Simulation summary

When RhSi (space group P213) (Si excess of 0.2 at.%) is calculated with PBEsol + dilute-defect thermodynamics (remark: the same calculation in r2SCAN missed its lab check on diffusion in compounds; a lower path may exist), the apparent diffusion activation energy at 300 °C, Si antisite–vacancy complex mechanism, formation plus migration is 4.04 eV and the total effective activation energy for diffusion by vacancy pairs (divacancies) at 300 °C, formation plus migration is 3.75 eV.
We ran PBEsol + dilute-defect thermodynamics on YSi (space group Cmcm) (Y excess of 0.2 at.%) (remark: the same calculation in r2SCAN missed its lab check on diffusion in compounds; a lower path may exist) and found that its E_a = E_f + E_m for diffusion along [001] mediated by Si antisite-vacancy pairs at 300 °C, effective value is 11.49 eV, its Q_eff for c-axis diffusion via divacancies at 300 °C, E_f + E_m is 5.18 eV and its effective diffusion activation energy, interstitial Si, c direction, 300 °C, including formation and migration contributions is 5.56 eV.